Simulation summary

La3RhBi (space group Cmcm, No. 63) was studied in r2SCAN+rVV10, where its occupation n_6s per Bi atom equals 1.6, its bismuth 6s band centre (filled states only, Fermi level at zero) equals -10.76 eV, its occupation n_6p per Bi atom equals 3.6 and its bismuth 6p band centre (filled states only, Fermi level at zero) equals -2.34 eV.
Within DFT-r2SCAN, NaAc(CN2)2 (space group I422, No. 97) is found to have an occupation n_6d per Ac atom of 1.2, a mean energy of the filled actinium 6d states measured from the valence band edge of -3.48 eV, an occupation n_5f per Ac atom of 0.4, a mean energy of the filled actinium 5f states measured from the valence band edge of -2.93 eV, an occupation n_2p per C atom of 1.9 and a mean energy of the filled carbon 2p states measured from the valence band edge of -4.62 eV.
Within r2SCAN+rVV10, AcSI (space group R-3m, No. 166) is found to have an occupation n_6d per Ac atom of 1.7, an occupation n_5f per Ac atom of 0.5, a mean energy of the filled actinium 5f states measured from the valence band edge of -2.13 eV, an occupation n_3p per S atom of 4.6, a mean energy of the filled sulfur 3p states measured from the valence band edge of -1.37 eV and an occupation n_5p per I atom of 5.3.
Within DFT-r2SCAN, La2PtAuAl6 (space group P4mm, No. 99) is found to have an occupation n_5d per La atom of 2.3, a lanthanum 5d band centre (filled states only, Fermi level at zero) of -2.12 eV, an occupation n_4f per La atom of 0.1, a lanthanum 4f band centre (filled states only, Fermi level at zero) of -1.60 eV, an occupation n_5d per Pt atom of 9.0 and a platinum 5d band centre (filled states only, Fermi level at zero) of -3.82 eV.